r²SCAN+rVV10 with HSE06 band edges gives Fm-3m Cu(111) on Fm-3m SrS(100) (remark: this method failed a lab check: a barrier's change between two metals on one substrate) a Schottky barrier Φn of 0.925 eV and a Schottky barrier Φp of 2.49 eV.
r²SCAN with HSE06 band edges predicts that Cd on Si(001) has a Schottky barrier Φn of 0.602 eV and a Schottky barrier Φp of 0.517 eV. In experiments on Cd on Si, the Schottky barrier for electrons is 0.78 eV (n-type Si, electrochemically deposited polycrystalline metal, I-V).
r²SCAN+rVV10 with HSE06 band edges predicts that graphite/ML PtSe₂ (remark: this method failed a lab check: a barrier's change between two contacts, against spectra) has a Schottky barrier Φn of 0.511 eV and a Schottky barrier Φp of 1.23 eV.
r²SCAN+rVV10 with HSE06 band edges predicts that Cu(110) deposited on AlGaN₂(100) [wurtzite (11-20)], coincidence cell 3 (remark: this method failed a lab check: a barrier's change between two metals on one substrate) has a Schottky barrier Φn of 2.06 eV and a Schottky barrier Φp of 2.33 eV.